| compound | space group | system | theory | remark | initial-state Si 2p binding-energy shift from the perfect crystal (mean over 4 atoms 2.6 Å from the defect's centre) [eV] | initial-state Si 2p binding-energy shift from the perfect crystal (mean over 6 atoms 2.9 Å from the defect's centre) [eV] | initial-state Si 2p binding-energy shift from the perfect crystal (mean over 5 atoms 4.6 Å from the defect's centre) [eV] |
|---|---|---|---|---|---|---|---|
| diamond cubic Si | Fd-3m, no. 227 | Y(i) center, q = +3 | r²SCAN | such values missed their lab check; one k-point can split like atoms by about 0.3 eV; the frozen core may make Si's shifts 10 to 20% too large | 1.55 | 1.26 | 0.76 |